Simulation summary

r2SCAN predicts that SiSeS in I-42d has a density of 1.58 g/cm³, an energy above competing phases of 21 meV/atom and a cohesive energy of 4.00 eV/atom. As measured, SiSeS (phase not stated) has a density of 2.63 g/cm³ (orthorhombic, shock-synthesised).
r2SCAN gives hexagonal DyAlB4 in P6/mmm a density of 6.40 g/cm³, an energy above competing phases of 223 meV/atom and a states at Fermi level of 0.21 per eV per atom.
HSE06 gives rhombohedral ScBO3 in R32 a calculated least direct gap of 6.46 eV.
r2SCAN predicts that the (101) face of tetragonal Ba4LaO4 in I4/m has a surface energy of 0.28 J/m2.